Simulation summary

crystal & space group & theory & result \\
\hline
La6MgGa2 & Immm & DFT-r2SCAN & occupation n_4p per Ga atom 2.2; band center ε_4p − E$_F$ of occupied Ga states -1.22 eV \\
Rh$_2$HfGa & Fm-3m, cubic & DFT-r2SCAN & occupation n_4d per Rh atom 8.3; band center ε_4d − E$_F$ of occupied Rh states -3.36 eV; occupation n_5d per Hf atom 2.8; band center ε_5d − E$_F$ of occupied Hf states -3.68 eV; occupation n_4s per Ga atom 1.1; band center ε_4s − E$_F$ of occupied Ga states -7.78 eV \\
LiPbCeSe3 & P21/m & r2SCAN+rVV10 & occupation n_4p per Se atom 4.7; occupied Se 4p band centre relative to the VBM -2.57 eV \\
K$_2$AuSbCl$_6$ & P1, triclinic & r2SCAN+rVV10 & occupation n_5p per Sb atom 2.0; occupation n_3p per Cl atom 5.5; occupied Cl 3p band centre relative to the VBM -2.66 eV \\
SrCaGa$_2$Sn$_2$ & P6$_3$/mmc, hexagonal & DFT-r2SCAN & occupation n_4s per Ga atom 1.3; band center ε_4s − E$_F$ of occupied Ga states -6.65 eV; occupation n_4p per Ga atom 2.4; band center ε_4p − E$_F$ of occupied Ga states -2.99 eV; occupation n_5s per Sn atom 1.4; band center ε_5s − E$_F$ of occupied Sn states -7.75 eV \\
Cs₃SmP₂S₈ & P2₁/c, No. 14 & r2SCAN+rVV10 & occupation n_5p per Cs atom 6.0; occupied Cs 5p band centre relative to the VBM -7.61 eV; occupation n_5d per Sm atom 1.8; occupation n_3p per P atom 2.8; occupation n_3p per S atom 4.7; occupied S 3p band centre relative to the VBM -2.16 eV \\
AgAu$_{10}$Ga$_2$ & Fmmm, orthorhombic & DFT-r2SCAN & occupation n_4p per Ga atom 2.6; band center ε_4p − E$_F$ of occupied Ga states -4.52 eV \\
NaSrTlSn & F-43m, cubic & DFT-r2SCAN & occupation n_5p per Sn atom 3.4; occupied Sn 5p band centre relative to the VBM -1.13 eV \\
V$_3$WMo$_3$ & P2$_1$/m, monoclinic & DFT-r2SCAN & occupation n_3d per V atom 3.9; band center ε_3d − E$_F$ of occupied V states -1.58 eV; occupation n_5d per W atom 5.0; band center ε_5d − E$_F$ of occupied W states -2.32 eV; occupation n_4d per Mo atom 5.3; band center ε_4d − E$_F$ of occupied Mo states -2.48 eV \\
Y$_9$Mg$_5$Rh$_4$ & P4/mmm, tetragonal & DFT-r2SCAN & occupation n_4d per Y atom 2.2; band center ε_4d − E$_F$ of occupied Y states -1.75 eV; occupation n_4d per Rh atom 8.5; band center ε_4d − E$_F$ of occupied Rh states -2.49 eV \\
NiRhGa$_2$ & P4/mmm, tetragonal & DFT-r2SCAN & occupation n_4p per Ga atom 2.2; band center ε_4p − E$_F$ of occupied Ga states -4.84 eV \\
K$_2$BiPuS$_4$ & P2/m, monoclinic & r2SCAN+rVV10 & occupation n_3p per K atom 6.0; occupied K 3p band centre relative to the VBM -14.03 eV; occupation n_6s per Bi atom 2.0; occupied Bi 6s band centre relative to the VBM -10.39 eV; occupation n_6p per Bi atom 2.1; occupation n_6d per Pu atom 2.0 \\
Cs$_3$K$_3$Te$_4$Se$_2$ & P-62m, hexagonal & r2SCAN+rVV10 & occupation n_5p per Te atom 4.8; occupied Te 5p band centre relative to the VBM -1.44 eV; occupation n_4p per Se atom 4.8; occupied Se 4p band centre relative to the VBM -1.88 eV \\
TlCu$_5$V$_3$O$_{13}$ & P-1, triclinic & r2SCAN+U & occupation n_6s per Tl atom 1.8; occupied Tl 6s band centre relative to the VBM -2.23 eV; occupation n_6p per Tl atom 0.5; occupied Tl 6p band centre relative to the VBM -3.18 eV; occupation n_3d per Cu atom 9.2; occupied Cu 3d band centre relative to the VBM -3.41 eV \\
KCaYBr$_6$ & P-31c, trigonal & r2SCAN+rVV10 & occupation n_3p per K atom 6.0; occupied K 3p band centre relative to the VBM -11.56 eV; occupation n_4d per Y atom 1.7; occupation n_4p per Br atom 5.6; occupied Br 4p band centre relative to the VBM -1.03 eV \\
YZr$_2$Ni & P4mm, tetragonal & DFT-r2SCAN & occupation n_4d per Y atom 2.2; band center ε_4d − E$_F$ of occupied Y states -1.57 eV; occupation n_4d per Zr atom 3.1; band center ε_4d − E$_F$ of occupied Zr states -1.47 eV; occupation n_3d per Ni atom 8.9; band center ε_3d − E$_F$ of occupied Ni states -2.01 eV \\
BaMg$_3$In$_3$ & Pmmn, orthorhombic & DFT-r2SCAN & occupation n_5p per Ba atom 6.0; band center ε_5p − E$_F$ of occupied Ba states -13.81 eV; occupation n_5s per In atom 1.5; band center ε_5s − E$_F$ of occupied In states -5.47 eV; occupation n_5p per In atom 3.1; band center ε_5p − E$_F$ of occupied In states -1.90 eV \\
TlNbOCl$_4$ & Pbca, orthorhombic & r2SCAN+rVV10 & occupation n_2p per O atom 4.7; occupied O 2p band centre relative to the VBM -3.17 eV; occupation n_3p per Cl atom 5.3; occupied Cl 3p band centre relative to the VBM -1.86 eV \\
BaPd$_3$Ga & Cm, monoclinic & DFT-r2SCAN & occupation n_5p per Ba atom 5.9; band center ε_5p − E$_F$ of occupied Ba states -13.52 eV; occupation n_4d per Pd atom 9.4; band center ε_4d − E$_F$ of occupied Pd states -2.86 eV; occupation n_4s per Ga atom 1.2; band center ε_4s − E$_F$ of occupied Ga states -6.84 eV \\
MgAl$_5$ & Amm2, orthorhombic & DFT-r2SCAN & occupation n_3p per Al atom 2.2; band center ε_3p − E$_F$ of occupied Al states -4.19 eV \\
Y$_5$Ga$_2$Sb$_2$ & Cmce, orthorhombic & r2SCAN+rVV10 & occupation n_4d per Y atom 2.0; band center ε_4d − E$_F$ of occupied Y states -2.19 eV; occupation n_4s per Ga atom 1.1; band center ε_4s − E$_F$ of occupied Ga states -6.32 eV; occupation n_4p per Ga atom 2.6; band center ε_4p − E$_F$ of occupied Ga states -1.68 eV \\
Sr6Si2NF & Fm-3m & r2SCAN+rVV10 & occupation n_3p per Si atom 4.3; occupied Si 3p band centre relative to the VBM -1.24 eV; occupation n_2p per N atom 4.9; occupied N 2p band centre relative to the VBM -2.60 eV; occupation n_2p per F atom 5.7; occupied F 2p band centre relative to the VBM -8.53 eV \\
Hf$_2$NbSn & P4/mmm, tetragonal & DFT-r2SCAN & occupation n_5d per Hf atom 3.0; band center ε_5d − E$_F$ of occupied Hf states -1.69 eV; occupation n_4d per Nb atom 4.4; band center ε_4d − E$_F$ of occupied Nb states -1.30 eV; occupation n_5s per Sn atom 1.3; band center ε_5s − E$_F$ of occupied Sn states -8.07 eV \\
Bi3InSe6 & R3m & r2SCAN+rVV10 & occupation n_6s per Bi atom 2.0; occupied Bi 6s band centre relative to the VBM -10.47 eV; occupation n_6p per Bi atom 2.3; occupation n_5s per In atom 1.0; occupied In 5s band centre relative to the VBM -5.80 eV; occupation n_5p per In atom 1.6 \\